Task: estimate the r2SCAN+rVV10 result for the reaction Si-Si + HF → Si-F + H-Si of one molecule with one Si-Si bond in amorphous silicon nitride with excess silicon and 13 at.% incorporated H (SiN:H, simulated as Si52N56H16) (local geometry of one site picked for a low-lying saddle point: 2.6 Å bond from the attacked Si (bound to 2 N, 2 Si) to the leaving Si (bound to 1 N, 3 Si, angles to the bond 109°, 112° and 126°)) (remark: this method missed its lab check on reaction energies; the glass is a bond-switching model).
Answer: Gibbs energy of reaction Δ_rG (25 °C, all partial pressures 1 bar) -1.15 eV, Gibbs energy of reaction Δ_rG (400 °C, all partial pressures 1 bar) -0.55 eV and Gibbs energy of reaction Δ_rG (900 °C, all partial pressures 1 bar) 0.22 eV

Q: What does r2SCAN+rVV10 give for the reaction Si-OH + H2O → Si-OH + H2O of one molecule with one Si-OH bond in amorphous SiO2 network averaging 1/6 OH group per Si atom (model stoichiometry Si36O75H6) (reaction at Si in 4-fold O coordination, cleaving a representative 1.61 Å bond to O that links 1 H and 1 Si at an angle of 127°) (remark: this method missed its lab check on reaction energies; the glass is a bond-switching model; an exchange, so it measures only a rearrangement of the glass)?
A: The G(products) − G(reactants) at 25 °C with the by-product in the gas phase and each gas at 1 bar is 0.00 eV, the G(products) − G(reactants) at 400 °C with the by-product in the gas phase and each gas at 1 bar is 0.00 eV and the G(products) − G(reactants) at 900 °C with the by-product in the gas phase and each gas at 1 bar is 0.00 eV.

Q: What does r2SCAN+rVV10 give for the reaction Si-N + HF → Si-F + H-N of one molecule with one Si-N bond in Si3N4 in non-crystalline form (single 1.66 Å bond picked for low TS energy, attacked Si 4-fold coordinated by N, leaving N 3-fold coordinated by Si with its other bonds at 113° and 121° to this one) (remark: this method missed its lab check on reaction energies; a learned potential made the glass; the attacked bond doesn't fully break)?
A: The Gibbs energy of reaction Δ_rG (25 °C, all partial pressures 1 bar) is -1.19 eV, the Gibbs energy of reaction Δ_rG (400 °C, all partial pressures 1 bar) is -0.60 eV and the Gibbs energy of reaction Δ_rG (900 °C, all partial pressures 1 bar) is 0.18 eV.

Q: What does r2SCAN+rVV10 give for the reaction Si-O + H2O → Si-OH + H-O of one molecule with one Si-O bond in OSG (SiCOH) with one methyl group per three Si atoms (modeled as Si30C10O55H30) (one scissile bond of 1.62 Å selected for a low-lying transition state, with 4 O around the target Si and 2 Si around the leaving O, whose other bond is at 122° to it) (remark: this method missed its lab check on reaction energies; the glass is a bond-switching model)?
A: The Gibbs energy of reaction Δ_rG (25 °C, all partial pressures 1 bar) is 0.23 eV, the Gibbs energy of reaction Δ_rG (400 °C, all partial pressures 1 bar) is 0.83 eV and the Gibbs energy of reaction Δ_rG (900 °C, all partial pressures 1 bar) is 1.57 eV.

Q: What does r2SCAN+rVV10 give for the reaction Si-O + H2O → Si-OH + H-O of one molecule with one Si-O bond in Hf2Si2O5N2 in non-crystalline form (one typical bond, r = 1.7 Å, attacked Si with CN_O = 3 and CN_N = 1, leaving O with CN_Si = 2 and CN_Hf = 1, leaving-atom angles to the bond 121°/127°) (remark: this method missed its lab check on reaction energies; a learned potential made the glass; other bonds change too; the search is unsure in glasses with a metal)?
A: The Gibbs energy of reaction Δ_rG (25 °C, all partial pressures 1 bar) is 1.12 eV, the Gibbs energy of reaction Δ_rG (400 °C, all partial pressures 1 bar) is 1.77 eV and the Gibbs energy of reaction Δ_rG (900 °C, all partial pressures 1 bar) is 2.61 eV.

Q: What does r2SCAN+rVV10 give for the reaction P-O + HF → P-F + H-O of one molecule with one P-O bond in phosphosilicate glass with one P to eight Si (modelled as Si32P4O74) (at one 1.56 Å bond picked as typical, with the attacked P bonded to 4 O, and the leaving O to 1 P and 1 Si at an angle of 143° to the bond) (remark: this method missed its lab check on reaction energies; the glass is a bond-switching model)?
A: The Gibbs energy of reaction Δ_rG (25 °C, all partial pressures 1 bar) is 0.30 eV, the Gibbs energy of reaction Δ_rG (400 °C, all partial pressures 1 bar) is 0.88 eV and the Gibbs energy of reaction Δ_rG (900 °C, all partial pressures 1 bar) is 1.62 eV.

Task: estimate the r2SCAN+rVV10 result for the reaction Si-H + HCl → Si-Cl + H2 of one molecule with one Si-H bond in hydrogenated amorphous SiCN with 39 atomic percent hydrogen (simulated as Si36N22C28H54) (one site selected for low TS energy, d(Si–H) = 1.5 Å, attacked Si with 1 H, 2 N and 1 C neighbors, leaving H with 1 Si) (remark: this method missed its lab check on reaction energies; the glass is a bond-switching model).
Answer: G(products) − G(reactants) at 25 °C with the by-product in the gas phase and each gas at 1 bar -0.82 eV, G(products) − G(reactants) at 400 °C with the by-product in the gas phase and each gas at 1 bar -0.73 eV and G(products) − G(reactants) at 900 °C with the by-product in the gas phase and each gas at 1 bar -0.64 eV

Task: estimate the r2SCAN+rVV10 result for the reaction Al-O + NH3 → Al-NH2 + H-O of one molecule with one Al-O bond in HfAl2O5 in non-crystalline form (at one 1.83 Å bond picked for a low transition state and for a low product, with the attacked Al bonded to 4 O, and the leaving O to 2 Al and 1 Hf at angles of 109° and 132° to the bond) (remark: this method missed its lab check on reaction energies; a learned potential made the glass; other bonds change too; the search is unsure in glasses with a metal).
Answer: Gibbs energy of reaction Δ_rG (25 °C, all partial pressures 1 bar) 0.50 eV, Gibbs energy of reaction Δ_rG (400 °C, all partial pressures 1 bar) 1.19 eV and Gibbs energy of reaction Δ_rG (900 °C, all partial pressures 1 bar) 2.08 eV

Task: estimate the r2SCAN+rVV10 result for the reaction Si-CH3 + HCl → Si-Cl + CH4 of one molecule with one Si-CH3 bond in organosilicate glass (SiCOH) with two methyl groups to three Si (modelled as Si27C18O45H54) (at one 1.85 Å bond picked for a low product, with the attacked Si bonded to 3 O and 1 C, and the leaving C to 3 H and 1 Si at angles of 111°, 111° and 111° to the bond) (remark: this method missed its lab check on reaction energies; the glass is a bond-switching model).
Answer: G(products) − G(reactants) at 25 °C with the by-product in the gas phase and each gas at 1 bar -1.04 eV, G(products) − G(reactants) at 400 °C with the by-product in the gas phase and each gas at 1 bar -1.00 eV and G(products) − G(reactants) at 900 °C with the by-product in the gas phase and each gas at 1 bar -0.92 eV

Q: What does r2SCAN+rVV10 give for the reaction B-N + HF → B-F + H-N of one molecule with one B-N bond in amorphous SiBCN containing 8 atomic percent hydrogen (modeled as Si28B24N54C8H10) (at one 1.44 Å bond picked for a low transition state, with the attacked B bonded to 3 N, and the leaving N to 1 H, 1 B and 1 Si at angles of 116° and 118° to the bond) (remark: this method missed its lab check on reaction energies; the glass is a bond-switching model; this glass's gap and easiest reactions may be those of defects; the attacked bond doesn't fully break)?
A: The Gibbs energy of reaction Δ_rG (25 °C, all partial pressures 1 bar) is -0.52 eV, the Gibbs energy of reaction Δ_rG (400 °C, all partial pressures 1 bar) is 0.07 eV and the Gibbs energy of reaction Δ_rG (900 °C, all partial pressures 1 bar) is 0.85 eV.

Q: What does r2SCAN+rVV10 give for the reaction Si-O + HCl → Si-Cl + H-O of one molecule with one Si-O bond in low-k organosilicate glass (SiCOH) with a 1:1 CH3:Si ratio (Si22C22O33H66 supercell) (attack on Si bonded to 3 O and 1 C, cleaving one typical 1.63 Å bond to O that bridges 2 Si at 133°) (remark: this method missed its lab check on reaction energies; the glass is a bond-switching model)?
A: The Gibbs energy of reaction Δ_rG (25 °C, all partial pressures 1 bar) is 0.87 eV, the Gibbs energy of reaction Δ_rG (400 °C, all partial pressures 1 bar) is 1.43 eV and the Gibbs energy of reaction Δ_rG (900 °C, all partial pressures 1 bar) is 2.14 eV.

Q: What does r2SCAN+rVV10 give for the reaction Hf-O + HCl → Hf-Cl + H-O of one molecule with one Hf-O bond in amorphous HfO2 (at one 1.92 Å bond picked for a low transition state and for a low product, with the attacked Hf bonded to 7 O, and the leaving O to 2 Hf at an angle of 113° to the bond) (remark: this method missed its lab check on reaction energies; a learned potential made the glass; other bonds change too; the search is unsure in glasses with a metal; the molecule falls apart with no barrier; the attacked bond doesn't fully break)?
A: The Gibbs energy of reaction Δ_rG (25 °C, all partial pressures 1 bar) is -0.07 eV, the Gibbs energy of reaction Δ_rG (400 °C, all partial pressures 1 bar) is 0.52 eV and the Gibbs energy of reaction Δ_rG (900 °C, all partial pressures 1 bar) is 1.29 eV.

Task: estimate the r2SCAN+rVV10 result for the reaction Si-C + HF → Si-F + H-C of one molecule with one Si-C bond in hydrogen-free a-SiOC containing 9 at.% carbon (Si42C10O64 cell) (for cleavage of one typical Si–C bond of length 1.89 Å, Si center bound to 3 O and 1 C, departing C bound to 4 Si, angles at C of 107°, 114° and 117° to the bond) (remark: this method missed its lab check on reaction energies; the glass is a bond-switching model).
Answer: Gibbs energy of reaction Δ_rG (25 °C, all partial pressures 1 bar) 0.82 eV, Gibbs energy of reaction Δ_rG (400 °C, all partial pressures 1 bar) 1.43 eV and Gibbs energy of reaction Δ_rG (900 °C, all partial pressures 1 bar) 2.22 eV

Task: estimate the r2SCAN+rVV10 result for the reaction Si-Si + NH3 → Si-NH2 + H-Si of one molecule with one Si-Si bond in Si40C44H60 model of a-SiC:H at 42 at% H (for one 2.33 Å bond taken as typical, with Si (coordinated to 3 C and 1 Si, at 99°, 103° and 114° to the bond) displaced from the attacked Si (coordinated to 1 H, 1 C and 2 Si)) (remark: this method missed its lab check on reaction energies; the glass is a bond-switching model; other bonds change too).
Answer: Gibbs energy of reaction Δ_rG (25 °C, all partial pressures 1 bar) 1.99 eV, Gibbs energy of reaction Δ_rG (400 °C, all partial pressures 1 bar) 2.60 eV and Gibbs energy of reaction Δ_rG (900 °C, all partial pressures 1 bar) 3.37 eV

Q: What does r2SCAN+rVV10 give for the reaction Si-O + NH3 → Si-NH2 + H-O of one molecule with one Si-O bond in amorphous SiO2 structure of typical density obtained via bond-switching moves (single typical site: bond length 1.62 Å, Si under attack with 4 O neighbors, departing O with 2 Si neighbors and a bond angle of 157°) (remark: this method missed its lab check on reaction energies; the glass is a bond-switching model)?
A: The Gibbs energy of reaction Δ_rG (25 °C, all partial pressures 1 bar) is 1.79 eV, the Gibbs energy of reaction Δ_rG (400 °C, all partial pressures 1 bar) is 2.38 eV and the Gibbs energy of reaction Δ_rG (900 °C, all partial pressures 1 bar) is 3.11 eV.

Q: What does r2SCAN+rVV10 give for the reaction Si-H + NH3 → Si-NH2 + H2 of one molecule with one Si-H bond in amorphous hydrogenated silicon nitride (SiN:H) with 20 atomic percent hydrogen (simulation cell Si44N62H26) (for one typical Si–H bond of length 1.46 Å, with Si bound to 1 H and 3 N and the departing H bound to 1 Si) (remark: this method missed its lab check on reaction energies; the glass is a bond-switching model)?
A: The G(products) − G(reactants) at 25 °C with the by-product in the gas phase and each gas at 1 bar is -0.48 eV, the G(products) − G(reactants) at 400 °C with the by-product in the gas phase and each gas at 1 bar is -0.39 eV and the G(products) − G(reactants) at 900 °C with the by-product in the gas phase and each gas at 1 bar is -0.31 eV.